Formula & Case & Theory & Remark & Result \\
\hline
the reaction MoOI* → MoO* + I* on Mo(110) & - & rev-vdW-DF2 & this method puts whole depositions too far uphill & reaction energy relative to isolated adsorbed species, without coadsorbate interactions 0.24 eV \\
reaction RuCp2* → Ru(cyclo[CCHCHCHCH])(Cp)* + H* on Ru(0001) precovered with 10.1 O per nm² & simulation cell of 1.59 nm² in the surface plane & r²SCAN+rVV10//rev-vdW-DF2 & the same calculation in rev-vdW-DF2 missed its lab check on clean surfaces' barriers; the barrier may be too low, as DFT didn't follow the whole path; any barrier to entering the layer is left out; the top lies below the separated reactants or products & TS energy vs. gas-phase reactant -1.00 eV \\
methylated a-SiO$_{2}$ (SiOCH model) with 2.8 Si-CH$_{3}$ and 1.4 OH per nm² & reaction O-H* + Ru(tmm)(CO)3 → O-Ru(CO)3(tmm·H)* (Ru(tmm)(CO)3 = tricarbonyl(trimethylenemethane)ruthenium) at a full inhibitor layer of (dimethylamino)dimethyl(3,3,3-trifluoropropyl)silane (bound by SiMe2(C2H4CF3)(NMe2) + H* → SiC5H10F3* + C2H7N; 0.7 per nm²), lateral cell area: 1.45 nm² & optB88-vdW//r²SCAN+rVV10 & not checked against measurements; an unconfirmed saddle; one patch of a glass that a learned potential made; the slab may have a lower form & ΔE$_{TS}$ (vs. separated reactants) 1.31 eV; activation barrier relative to the adsorbed state 2.09 eV; ΔE$_{TS}$, inhibited minus uninhibited surface, each at its best site 1.08 eV \\
low-density non-crystalline InGaZnO$_{4}$ (mass density 4.75 g/cm³) & O atom (bonded to 2 In and 1 Zn at 1.94 to 2.10 Å), non-defective cell, melt-quench realization 7 & HSE06 on r²SCAN geometries & such values missed their lab check; a learned potential made the glass & ¹⁷O quadrupole coupling C_Q (eQV_zz/h) 4.40 MHz \\
isolated O adatom on W(110) & - & r²SCAN+rVV10 & - & shortest interatomic distance to W at the equilibrium adsorption site (lowest in energy) 2.05 Å; elevation above the unadsorbed surface's outermost atom at the energetically lowest site 1.21 Å; Bader charge at the preferred adsorption site -1.17 e; absolute Hirshfeld spin moment of the adatom at its most stable site 0.00 μB \\
Si(100)-(2×1), with one NH2 and one H on each dimer, and every NH2 on the same side of the row & reaction N-H* + MgCp2 → N-Mg(C5H5)* + CpH (first ligand exchange), 1.18 nm² cell & r²SCAN+rVV10 & its k-points omit Γ, so the gap may be too wide & energy of the slab's lowest unoccupied state relative to the vacuum level after reaction and removal of any gas-phase product -3.37 eV \\
a-HfO$_{2}$ with a surface OH coverage of 6.7 per nm² & (cyclopentadienyl)tris(dimethylamido)hafnium adsorbed on a full inhibitor layer of (dimethylamino)trimethylsilane (bound by SiMe3(NMe2) + H* → SiC3H9* + C2H7N; 2.5 per nm²), less one molecule per cell,, lateral cell area: 1.19 nm² & transition-state theory on ωB97M-V//r²SCAN+rVV10 & not checked against measurements; one patch of a glass that a learned potential made; with estimated vibrations & molecular desorption activation energy from the local Arrhenius slope at 250 °C 1.17 eV; log10 of the molecular desorption rate constant in s⁻¹ at 150 °C 5.1; log10 of the molecular desorption rate constant in s⁻¹ at 250 °C 7.8; log10 of the molecular desorption rate constant in s⁻¹ at 350 °C 9.6 \\
a-Al$_{2}$O$_{3}$ with a surface OH coverage of 7.2 per nm² & reaction [C4H7O2]* + MoCl5 → Cl* + [C4H7O2]MoCl4* at a full inhibitor layer of butanoic acid (bound by nPrCOOH + OH* → C4H7O2* + H2O; 4.5 per nm²), 1.11 nm² slab cell, gas phase at 10 Pa & transition-state theory on r²SCAN+rVV10 & not checked against measurements; from a constrained structure, not a true saddle; in the adsorbed product the ligand only bridges to the surface; one patch of a glass that a learned potential made; the constraint may raise the top; the product can fall back, so it assumes a further step that takes 1 s; the slab has a lower form; with estimated vibrations & log10 of the net rate per site in s⁻¹ at 250 °C, for this reaction in the absence of competing ones -8.5; log10 of the net rate per site in s⁻¹ at 400 °C, for this reaction in the absence of competing ones -10.1; log10 of the net rate per site in s⁻¹ at 550 °C, for this reaction in the absence of competing ones -11.1 \\